Benchmark for UIr2Zn20 (Fd-3m)

Band gap
- calculated, r2SCAN: 0.00 eV
- experiment: 0 eV (a metal, no gap)